Computed values

Formula, Space group, experimental value, Method, Remark, Result
lanthanum metaphosphate, C222_1, "LaP3O9 (amorphous): refractive index 1.6 (at 546.06 nm, melt-quenched glass), refractive index 1.6 (at 546.1 nm)", r2SCAN shifted to the HSE06 gap, -, index of refraction for a-polarized light (589 nm) 1.61; RI at 589 nm (along b) 1.60; refractive index along the c axis at 589 nm 1.58
Al9Zn4Sc11, Cmmm, -, r²SCAN, -, principal EFG component Vzz at the Zn site 1.39 ×10²¹ V/m²; Zn quadrupolar asymmetry parameter ηQ 0.26; Zn quadrupolar coupling magnitude 4.10 MHz; highest zero-field quadrupole resonance frequency of the Zn nuclei 1.21 MHz
Mg3Ag12Zn, P4/mmm, -, r²SCAN, -, "silver 4d occupation number per atom 9.9; silver 4d band centre (filled states only, Fermi level at zero) -5.09 eV; zinc 3d occupation number per atom 10; zinc 3d band centre (filled states only, Fermi level at zero) -7.71 eV"
Al2Co9Y, P4/mbm, -, r²SCAN, -, "yttrium 4d occupation number per atom 2.4; yttrium 4d band centre (filled states only, Fermi level at zero) -2.81 eV; cobalt 3d occupation number per atom 7.8; cobalt 3d band centre (filled states only, Fermi level at zero) -2.79 eV; aluminum 3p occupation number per atom 2.6; aluminum 3p band centre (filled states only, Fermi level at zero) -3.98 eV"
SrC18, P-62m, -, r2SCAN+rVV10, -, average atomic basin volume of strontium from Bader analysis 26.8 Å³; average atomic basin volume of carbon from Bader analysis 8.8 Å³
chromium vanadate, C2/m, "CrVO4 (CrVO4-type, Cmcm): bulk modulus 63 GPa", r2SCAN+U, -, incompressibility 160 GPa
PtIr3Ge4, Pm, -, r²SCAN, -, elastic tensor component C46 -2.5 GPa
Ga2Co3Mg, P4/mmm, -, r²SCAN, -, C_abs/V of a small sphere in water (400–700 nm) 18 μm²/μm³; C_abs/V of a small sphere in water (700–1350 nm) 5.3 μm²/μm³
ZnCu2La8, C2/m, -, r²SCAN, -, interband part of Im ε(ω) at a photon energy of 3 eV 8.2; interband part of Im ε(ω) at a photon energy of 5 eV 4.6
CdTl6Cl8, Fm-3m, -, r2SCAN+rVV10, -, computed SOC-corrected minimum direct gap 2.53 eV
In5CoTm, P4/mmm, -, r²SCAN, "metallic, and in good metals electrons carry most of the heat", ratio of bulk modulus to shear modulus 2.00; longitudinal sound velocity 3.86 km/s; sound velocity vT (shear mode) 2.12 km/s; average acoustic velocity 2.36 km/s; TD 252 K; minimum lattice thermal conductivity 0.58 W/m·K
Mo4InSe8, F-43m, -, r²SCAN, -, average net Bader charge per In atom 1.11 e; average net Bader charge per Mo atom 1.05 e; average net Bader charge per Se atom -0.67 e
Sc2Y3S7, Cm, -, r²SCAN, -, ρλ along the worst axis 382 ×10⁻¹⁶ Ω m²
ZnRhSr2, Amm2, -, r²SCAN, -, CIELAB lightness L* 77; CIELAB a* -2; colour coordinate b* 2; CIELAB chroma 3
TiYBO5, C2/c, -, r²SCAN, -, ΔEf -3.28 eV/atom
Li5SbS4, Immm, -, r²SCAN, -, electron effective mass 0.51 m_0
SnNiMg, P4/nmm, -, r²SCAN, -, ΔEf -0.23 eV/atom
Cu8Ga, I4/mmm, -, r²SCAN, -, dNN(Cu–Cu) 2.52 Å; closest Cu–Ga contact distance 2.56 Å
Mn3IBr7, Cm, -, HSE, -, computed band gap 0.00 eV
Mg2Rh2P, P4/mbm, -, r²SCAN, -, Drude plasma frequency 4.48 eV; rms band velocity at the Fermi level 5.46 ×10⁵ m/s; ρλ 14.2 ×10⁻¹⁶ Ω m²; plasma frequency along the direction where it is lowest 3.88 eV; highest plasma frequency ωp in any direction 5.49 eV; ρ0λ along the best axis 10.9 ×10⁻¹⁶ Ω m²
CaKCsBr4, I4mm, -, r2SCAN+rVV10, -, electron effective mass 0.41 m_0
GaIr3Y2Si4, P-4m2, -, r²SCAN, -, C_abs/V of a small sphere in water (400–700 nm) 19 μm²/μm³; C_abs/V of a small sphere in water (700–1350 nm) 6.0 μm²/μm³
PtSr3Sb2, Pnma, -, r2SCAN shifted to the HSE06 gap with spin–orbit coupling, -, index of refraction for a-polarized light (589 nm) 3.89; RI at 589 nm (along b) 3.83; refractive index along the c axis at 589 nm 4.01
Ru3Ta, Imm2, -, r²SCAN, -, ρλ along the worst axis 16.6 ×10⁻¹⁶ Ω m²